Calculated properties

TaTiC (R3m), Mo-on-Ta substitution (site 1 of 2), substituted fraction x = 1/8 | r²SCAN | lattice constant a 6.095 Å | lattice constant c 14.95 Å | mean distance from the doped site to its 3 nearest neighbours 2.168 Å | change in volume per atom -0.780 %
Ga<sub>2</sub>Pt<sub>7</sub>Ba<sub>3</sub> (C2/m), Au-on-Pt substitution (6-fold site), substituted fraction x = 1/21 | r²SCAN | lattice constant a 9.964 Å | lattice constant b 5.752 Å | lattice constant c 9.212 Å | mean distance from the doped site to its 6 nearest neighbours 2.892 Å | change in volume per atom 0.587 %